| Crystal | Symmetry | Case | Theory | Remark | Result | measured |
|---|---|---|---|---|---|---|
| RbYSe2 | P63/mmc | - | hybrid DFT (HSE06) | - | calculated smallest direct gap 3.62 eV | - |
| C7N2S2F5 | #15 | - | r2SCAN+D4 | - | ΔE_f -0.4 eV/atom | - |
| Ca8Tl2O9 | #166 | - | DFT (r2SCAN) | - | ΔE_f -2.8 eV/atom | - |
| VAgF7 | #4 | - | r2SCAN+U | - | ΔE_f -2.3 eV/atom | - |
| Bi2CsF7 | #12 | - | DFT (r2SCAN) | - | ΔE_f -2.7 eV/atom | - |
| AgLi3S2 | #167 | - | DFT-PBE | - | magnetic moment per atom 0.0 μ_B/atom | - |
| Be2Re3Si4 | #70 | - | DFT (r2SCAN) | - | magnetic moment per atom 0.0 μ_B/atom | - |
| BiKP2O7 | #1 | - | DFT (r2SCAN) | - | ΔE_f -2.2 eV/atom | - |
| FeNaF6 | #148 | - | r2SCAN+U | - | calculated density 3.05 g cm⁻³; decomposition energy ΔE_d (compound minus competing phases) -39 meV atom⁻¹ | - |
| Mn3FeCrS5 | C2221 | transition: Néel | r2SCAN linear response | - | Weiss constant θ from linear-response J_ij -1416 K | - |
| Pb2YF7 | C2/c | - | a fit to the RPA's screening (on r2SCAN's bands) | - | reciprocal screening length 1.37 Å⁻¹ | - |
| NiPtRh2O6 | R3 | - | r2SCAN+U | the magnetic order is undecided | maximum atomic magnetic moment μ_max 1.66 μ_B; magnetic polarization J 0.00 T; E(lowest non-FM order) − E(FM) -0.4 meV per magnetic atom | - |
| URbF6 | #67 | - | r2SCAN+rVV10 | - | cell volume per atom 17 Å³ per atom | - |
| CrTlO2 | #166 | - | r2SCAN+U | - | magnetic moment per atom 0.7 μ_B/atom | - |
| Cs2Se | #43 | - | rev-vdW-DF2 | - | calculated density 4.11 g cm⁻³; decomposition energy ΔE_d (compound minus competing phases) 77 meV atom⁻¹ | Cs2Se (phase not stated): density = 4.39 g/cm³ (pycnometric) |
| cobaltite (CoAsS) | - | - | DFT (r2SCAN) | - | ΔE_f -0.5 eV/atom | - |
| SbTe2 | #12 | - | r2SCAN+rVV10 | - | calculated density 6.27 g cm⁻³; decomposition energy ΔE_d (compound minus competing phases) 41 meV atom⁻¹; cohesive energy E_c 2.67 eV/atom; N(E_F) 0.33 per eV per atom | - |
| NbO | #221 | - | DFT (r2SCAN) | - | calculated density 7.23 g cm⁻³; cohesive energy E_c 6.85 eV/atom; N(E_F) 0.346 per eV per atom | density = 7.3 g/cm³ (cubic, theoretical density), cohesive energy = 7.3 eV per atom (heat of atomization of crystalline solid) |
| antiperovskite TlY3C | - | - | DFT (r2SCAN) | - | cell volume per atom 24 Å³ per atom | - |
| Pb2FeO3Br | P4/nmm | - | r2SCAN+U+rVV10 | - | cell volume per atom 17 Å³ per atom | - |
| MnRe | #221 | - | DFT (r2SCAN) | - | cell volume per atom 14 Å³ per atom | - |
| Cs3LuCl6 | I4/m | - | r2SCAN+rVV10 | - | magnetic moment per atom 0.0 μ_B/atom | - |
| Pd3KBr7 | #146 | - | r2SCAN+rVV10 | - | ΔE_f -0.6 eV/atom | - |
| Li2BaTiO4 | Ama2 | - | DD-r2SCANH with spin-orbit coupling | - | calculated energy gap 7.5 eV | - |